{"formula": "single gas-phase pair of neutral Rb and Tc atoms", "case": "lowest electronic state found, relative to the separate atoms", "xc": "scalar-relativistic PBE0", "remark": "not checked against measurements; the basis may hold a barely bound electron too tightly", "energy relative to the separated atoms at R = 0.35 Å [eV]": 6551.2}
{"formula": "H-passivated GaN(0001), except at the reaction site", "case": "reaction GaCl(g) + NH2* → NH(GaHCl)* (insertion in a surface bond) at a surface Ga atom, H on three top atoms in four, a neighbouring Ga bears H, 1.05 nm² cell", "xc": "transition-state theory on ωB97M-V//r2SCAN+rVV10", "remark": "not checked against measurements; the surface rearranged as it relaxed", "common logarithm of the barrier-crossing frequency per free site, in s⁻¹, from the gas at 1 Torr and 700 °C": -4.2, "common logarithm of the barrier-crossing frequency per free site, in s⁻¹, from the gas at 1 Torr and 900 °C": -3.0, "common logarithm of the barrier-crossing frequency per free site, in s⁻¹, from the gas at 1 Torr and 1100 °C": -2.1, "log10 k_ads→TS (k in s⁻¹) at 700 °C": -3.0, "log10 k_ads→TS (k in s⁻¹) at 900 °C": -0.2, "log10 k_ads→TS (k in s⁻¹) at 1100 °C": 1.8}
{"formula": "scandium trialuminide", "sg": "Pm3̄m, No. 221", "case": "free-standing (111) slab, 1.18 nm thick,, 5 atomic layers, with 3.5 H atoms/nm² adsorbed in an ordered layer on the top face, 300 K, current along [10-1]", "xc": "RPBE on rescaled r2SCAN geometries", "remark": "not checked against measurements", "ballistic electrical conductance per unit transverse length [G₀/nm]": 5.00, "area-specific ballistic conductance G_bal/A [×10¹⁵ S/m²]": 0.324, "area-normalized ballistic conductance relative to bulk": 0.577, "conductivity relative to bulk at the same constant relaxation time": 0.316, "ballistic conductance normalised by that of the bare film for the same transport direction": 0.947}
{"formula": "gaseous ZrO", "case": "name: zirconium monoxide", "xc": "ωB97X-D3(BJ)", "remark": "a ground state's spin is unsure", "interatomic distance d(Zr-O) [Å]": 1.710}
{"formula": "HfSiO₄ in non-crystalline form", "case": "reaction Hf-O + HCl → Hf-Cl + H-O of one molecule with one Hf-O bond, at one 1.95 Å bond picked for a low product, with the attacked Hf bonded to 6 O, and the leaving O to 2 Hf at an angle of 107° to the bond", "xc": "r2SCAN+rVV10", "remark": "this method missed its lab check on reaction energies; a learned potential made the glass; other bonds change too; the search is unsure in glasses with a metal; the molecule splits at another bond first; the attacked bond doesn't fully break", "energy of reaction from the separated gas molecule and glass, negative when energetically favored [eV]": -1.46}
{"formula": "β-Ga2O3 (C2/m) with W on 2.5% of the Ga sites (9.5×10²⁰ cm⁻³)", "case": "periodic array of neutral dopants, site beside 6 O, at the undoped r2SCAN lattice, no spin-orbit coupling", "xc": "LAK on r2SCAN geometries", "remark": "not checked against measurements; dopant states pin the Fermi level, so the carrier count is an estimate", "doping-induced shift of the lowest majority-spin CBM sublevel [eV]": 0.045, "fraction of the majority-spin conduction-band-edge spectral weight in the lowest of its split levels [%]": 78, "doping-induced conduction band edge shift ΔEc for the second split level from the bottom (majority spin) [eV]": 0.201, "spectral weight of the second-lowest level into which the conduction band edge splits (majority spin) [%]": 15}
{"formula": "gas-phase reaction Zr(NMe2)2(OiPr)2 → Zr(NMe2)2(OiPr) + OiPr", "xc": "a collision-limit estimate on PBE0-D3(BJ)", "remark": "not checked against measurements", "upper-limit estimate of log10(k∞ / s⁻¹) at T = 200 °C": -31.8, "upper-limit estimate of log10(k∞ / s⁻¹) at T = 300 °C": -22.7, "upper-limit estimate of log10(k∞ / s⁻¹) at T = 400 °C": -16.4}
{"formula": "the reaction Ru(dmbd)(CO)3(g) + 4 chd(g) → Ru(s) + 2/3 dmbd(g) + 14/3 C6H6(g) + 1/3 CH3CCH(g) + 3 H2O(g)", "case": "chd: 1,3-cyclohexadiene, dmbd: 2,3-dimethylbutadiene", "xc": "CCSD(T) with measured sublimation enthalpies", "change in enthalpy on reaction, ΔH, at 298 K [eV]": -2.00}
{"formula": "LaIr₂Ge₂", "sg": "P4/nmm, No. 129", "case": "r2SCAN structure", "xc": "PBEsol + Boltzmann transport with a constant mean free path", "remark": "the same calculation in r2SCAN missed its lab check; a component's sign depends on the scattering that is assumed; so anisotropic that a polycrystal's value can lie far from the mean", "weak-field ordinary Hall coefficient at 295 K with the magnetic field along the a axis [×10⁻¹⁰ m³/C]": 4.51, "ordinary Hall resistivity per unit field ρH/B at 295 K for weak B along c (negative for electron-like conduction) [×10⁻¹⁰ m³/C]": 0.579, "orientation-averaged normal Hall coefficient at 295 K (low field, negative for n-type conduction) [×10⁻¹⁰ m³/C]": 3.20}
{"formula": "α-quartz silicon(IV) oxide", "case": "(Hᵢ + B(Si)) complex, charge -1, spin 1/2, about C1 symmetry, nucleus: H with 6 O at 2.21 to 2.49 Å and 2 Si at 2.37 to 2.47 Å, part of the defect and with the most spin", "xc": "r2SCAN on HSE06 geometries", "remark": "this charge is never the stable one", "isotropic ¹H HFCC a_iso [MHz]": 1426, "axial component b of the ¹H hyperfine tensor (with A∥ = a + 2b) [MHz]": 3.23, "local spin population from Voronoi analysis [electrons]": 0.800}
{"formula": "ZnO", "sg": "P63mc", "case": "N on O's site at the I1 stacking fault on (0001), charge -1", "xc": "r2SCAN meta-GGA", "remark": "not checked against measurements", "dopant segregation energy at the site closest to the fault plane, taken from the side of the polar fault with the lower dopant energy, negative values meaning segregation is favored [eV]": -0.013}
{"formula": "the reaction CH2CH(CH2)O* → CH2CH(CH)O* + H* on Rh(211)", "xc": "RPBE//rev-vdW-DF2", "remark": "not checked against measurements", "reaction energy relative to isolated adsorbed species, without coadsorbate interactions [eV]": -0.01}
{"formula": "gaseous IrMeCl3", "case": "name: trichloro(methyl)iridium", "xc": "ωB97X-D3(BJ)", "interatomic distance d(Ir-C) [Å]": 2.009, "shortest central atom–ligand distance d(Ir–Cl) [Å]": 2.182, "longest centre–ligand distance r_max(Ir–Cl) [Å]": 2.230, "smallest carbon–iridium–chlorine angle [deg]": 96, "largest ∠C–Ir–Cl [deg]": 101, "narrowest Cl–Ir–Cl angle [deg]": 103}
{"formula": "H₂O* dissociation to OH* + H* at the (110) surface of molybdenum", "xc": "rev-vdW-DF2", "remark": "this method missed its lab check", "Ea from the adsorbed reactant [eV]": 0.37, "transition-state energy relative to the gas-phase reactant [eV]": -0.31}
{"formula": "amorphous phase of In-Ga-Zn-O with 1:2:1 cation stoichiometry", "case": "In atom (neighbours O at 2.13, 2.19, 2.28, 2.43 and 2.61 Å; nearest metal Ga at 2.98 Å; 2.55 Å from the defect) with the most spin in its sphere at an O vacancy holding one H (charge 0; as H on metal; the missing O was bonded to 3 In and 1 Ga; nearest metals Ga at 2.2 Å, In at 2.4 Å, In at 2.5 Å, In at 2.6 Å and Zn at 3.1 Å)", "xc": "HSE06 on r2SCAN geometries", "remark": "not checked against measurements; a learned potential made the glass; it may ionize in a larger cell; this method's Ga and In couplings were 30 to 70% too small in two measured radicals; the isotropic part lacks core polarization; this form is never the stable one in HSE06", "¹¹⁵In Fermi contact hyperfine coupling [MHz]": 7596, "¹¹⁵In A-tensor principal value (smallest by absolute value) [MHz]": 7536, "¹¹⁵In HFCC (intermediate-magnitude principal component) [MHz]": 7549, "¹¹⁵In hyperfine interaction along the principal axis of strongest coupling [MHz]": 7702}
{"formula": "CH adsorbed on Si-terminated CoSi2(111)", "xc": "rev-vdW-DF2", "net charge of the adsorbed species by Bader analysis [e]": -1.43, "ΔΦ upon adsorption (1 adsorbate per 1.12 nm²) [eV]": -0.27, "largest harmonic frequency of the adsorbed species [cm⁻¹]": 3031}
{"formula": "amorphous phase of In-Ga-Zn-O with 2:1:1 cation stoichiometry", "case": "In atom (bonded to 5 O and 1 H; to 5 O without the defect; 1.96 Å from the defect) at interstitial H (charge -1; as H on metal; nearest metals Zn at 1.7 Å, In at 2.0 Å, Ga at 2.7 Å, In at 3.2 Å and In at 3.3 Å)", "xc": "LAK on r2SCAN geometries", "remark": "such values missed their lab check, which had only other elements; a learned potential made the glass; usually not the lowest form at this charge", "QCC C_Q for In-115 [MHz]": -90}
{"formula": "gaseous RuBr(CO)3", "case": "name: bromotricarbonylruthenium", "xc": "ωB97M-V//ωB97X-D3(BJ)", "remark": "not checked against measurements", "VIE [eV]": 8.95, "adiabatic ionization energy (AIE) [eV]": 8.02, "vertical electron affinity EA_v [eV]": 2.39, "vertical detachment energy of the anion [eV]": 3.47}
{"formula": "wurtzite Al₀.₈₃Sc₀.₁₇N alloyed with Ga at 50% of the cation sites", "case": "stress-free, one quasi-random Ga24Al16Sc8N48 cell, uniform polarization reversal through the layered hexagonal structure", "xc": "r2SCAN meta-GGA", "c-axis spontaneous polarization, half the polarization change on switching [μC/cm²]": 126.0}
{"formula": "indium gallium zinc oxide", "sg": "P2/m, No. 10", "case": "P(O) defect, Ga and Zn ordered in rows, charge 0, spin 1/2, on the O site with 2 Ga and 2 Zn at a mean 2.03 Å, about Cs symmetry, nucleus: O with 1 Ga at 1.90 Å and 3 In at 2.18 to 2.24 Å, 3.09 Å from the atom with the most spin, mean of 2 alike", "xc": "r2SCAN on HSE06 geometries", "remark": "this charge is never the stable one; in a test radical the isotropic part was over 25% off the all-electron value", "Fermi contact hyperfine coupling a_iso of ¹⁷O [MHz]": -12.4, "¹⁷O dipolar hyperfine coupling T (A∥ = a_iso + 2T) [MHz]": -3.77}
{"formula": "TiI₄···N₂H₄ precursor complex on the gas-phase protolysis pathway to Ti(NH₂NH)I₃ + HI", "case": "singlet", "xc": "ωB97X-D3(BJ)", "S − S(separated reactants) at 298 K and 1 bar [J/(mol K)]": -167.1, "sum of Hirshfeld charges on the atoms of the first reactant [e]": -0.41}
{"formula": "the second transition state in the aqueous cleavage of the Si-O bond of SiH(OH)2-OSiH3 (a cluster model of hydrogen silsesquioxane) by HF2⁻", "case": "3 further explicit waters, etchant at 1 mol/L, associative path; at this point: Si-O breaks and H transfer", "xc": "ωB97M-V/SMD//B3LYP-D4", "Si–O(leaving group) Wiberg bond index": 0.37, "partial charge on the central Si from IAO population analysis [e]": 1.67, "net atomic charge of the leaving O from IAO population analysis [e]": -0.94}
{"formula": "splitting of CHCO* into co-products CH* and CO* on the (111) face of nickel", "xc": "harmonic transition-state theory on optB88-vdW//rev-vdW-DF2", "remark": "the same calculation in rev-vdW-DF2 missed its lab check on barriers", "log10(kf/s⁻¹) at 200 °C": 10.3, "log10(kf/s⁻¹) at 300 °C": 10.9, "log10(kf/s⁻¹) at 400 °C": 11.2, "log10 of the reverse rate constant in s⁻¹ at 300 °C, per site at unit coverages": 2.7}
{"formula": "I4/mmm Pt2Si(112) with a flat, clean surface", "case": "137 Å² surface cell", "xc": "PBEsol + Boltzmann transport", "remark": "the same calculation in r2SCAN missed its lab check on pure metals", "degree of diffuse electron scattering, 1 - p (0 when purely specular)": 0.780, "excess resistivity × film thickness per surface, thick-film limit, mean over current directions [μΩ cm nm]": 23.55, "(ρ − ρ_bulk)·d per surface of a thick film, current parallel to [111̄] [μΩ cm nm]": 19.68, "(ρ − ρ_bulk)·d per surface of a thick film, current parallel to [11̄0] [μΩ cm nm]": 27.40, "complement of the specularity parameter, 1 - p, before structural relaxation (0 for specular scattering)": 0.777, "surface-scattering contribution to the resistivity–thickness product per surface, thick-film limit, for fully diffuse scattering (p = 0) [μΩ cm nm]": 30.19}
{"formula": "gas-phase dissociative ionization e⁻ + HfCp(OH)2 → HfCp(OH) + OH⁺ + 2 e⁻", "xc": "ωB97M-V//ωB97X-D3(BJ)", "remark": "not checked against measurements; spin-contaminated", "Eth (thermochemical, 0 K) [eV]": 18.42}
{"formula": "wurtzite AlN with Mg on 8.33% of the cation sites and Ti on 8.33% of the cation sites", "case": "(0001) film at 0% biaxial strain, one quasi-random Al40Mg4Ti4N48 cell", "xc": "DFT-LDA", "remark": "not checked against measurements", "longitudinal acoustic velocity along c (open circuit) [km s⁻¹]": 9.99}
{"formula": "Rh on Mo's site in free-standing monolayer 2H-MoTe2", "xc": "rev-vdW-DF2", "remark": "a lower bound, as the guest's own compounds aren't counted; not checked against measurements", "E_f (q = 0, Mo-rich, μ_Rh = μ(fcc Rh)) [eV]": 1.25, "E_f (q = 0, Te-rich, μ_Rh = μ(fcc Rh)) [eV]": 0.72}
{"formula": "amorphous Ga-Zn oxide (Ga:Zn = 1:2)", "case": "Zn atom (bonded to 4 O; 2.70 Å from the defect) at an O vacancy holding two H (charge +2; as one H on metal and a hydroxyl; the missing O was bonded to 2 Ga and 1 Zn; nearest metals Ga at 1.8 Å, Ga at 1.9 Å, Zn at 2.3 Å, Zn at 2.7 Å and Zn at 3.6 Å)", "xc": "r2SCAN meta-GGA", "remark": "not checked against measurements; a learned potential made the glass; without the cell's charged background, about 0.2 eV higher per unit of positive charge; with the core hole its sign may differ", "Zn 1s binding energy shift without final-state effects, relative to the Zn average in the defect-free film [eV]": 0.57, "Zn 1s binding energy shift in the initial-state approximation, relative to the same atom without the defect [eV]": 0.51}
{"formula": "amorphous oxide of In and Ga in the atomic ratio 1:1", "case": "In atom (with a share of the trapped electrons; neighbours O at 2.15 and 2.26 Å; nearest metal Ga at 2.87 Å; 3.63 Å from the defect) at an O vacancy holding one H (charge -1; as H on metal; the missing O was bonded to 3 In; nearest metals In at 1.6 Å, In at 2.1 Å, Ga at 3.1 Å, In at 3.5 Å and In at 3.6 Å)", "xc": "r2SCAN ΔSCF", "remark": "not checked against measurements; a learned potential made the glass; it may ionize in a larger cell; metals trap two of the electrons, and in HSE06 such forms are almost never as stable as charge +1; without the cell's charged background, about 0.2 eV higher per unit of positive charge", "In 3d XPS binding energy shift vs. the mean over In atoms in the defect-free film [eV]": -0.79}
{"formula": "monoclinic hafnium(IV) oxide", "case": "Liᵢ defect, net spin 1 μB at charge 0 and 0 μB at charge -1", "xc": "HISS", "remark": "one charge is never the lowest (negative U); the host also self-traps holes; such values missed their lab check", "classical (Franck-Condon) emission energy for radiative hole capture at charge -1 [eV]": 5.22}
{"formula": "wurtzite ZnO alloyed with Mg at 75% of the cation sites", "case": "stress-free, one quasi-random Mg36Zn12O48 cell", "xc": "DFT (PBEsol)", "remark": "not checked against measurements", "clamped static relative permittivity perpendicular to the c axis": 6.39, "ε33^S (static)": 7.77}
{"formula": "amorphous oxide of Ga and Zn in the atomic ratio 5:1", "case": "O atom (bonded to 4 Ga; to 3 Ga without the defect; 2.88 Å from the defect) at an O vacancy holding one H (charge -1; as H on metal; the missing O was bonded to 3 Ga; nearest metals Ga at 1.3 Å, Ga at 2.0 Å, Ga at 2.4 Å, Ga at 3.0 Å and Ga at 3.5 Å)", "xc": "LAK on r2SCAN geometries", "remark": "such values missed their lab check; a learned potential made the glass; metals trap two of the electrons, and in HSE06 such forms are almost never as stable as charge +1", "C_Q(¹⁷O) [MHz]": 4.46}